compound  space group  system  functional  result
WC (tungsten carbide)  P-6m2  vacancy-assisted Ag migration, replacing tungsten, with a tungsten-site vacancy as its partner  r²SCAN  net Bader charge of the Ag atom in the transition state 0.23 e; m_Ag at the TS 0.0 Bohr magnetons; relaxation volume at the saddle point 1.4 Å^3; minimum Ag-C distance at the transition state 2.14 Å; minimum Ag-W distance at the transition state 2.52 Å
Al  Fm-3m  brittle cleavage along a (111) sheet of Ag solutes occupying Al lattice sites, 3.63 Ag atoms/nm² (1 per 4 primitive surface cells), charge-neutral supercell, cleaved between atomic layers 2.30 Å apart, Ag on the relaxed cleavage surface  r²SCAN  Bader charge on Ag -0.83 e; closest Ag-Al contact 2.821 Å; Ag height above the topmost host atom 0.07 Å